DFT results

triclinic LiAgCdSiSe$_{3}$Te [P1] by TPSS (remark: doubtful: it includes the strain energy of another functional's geometry) -> mixing enthalpy with respect to Cm Ag$_{2}$CdSiSe$_{3}$Te and Cm Li$_{2}$CdSiSe$_{3}$Te -2.429 meV/atom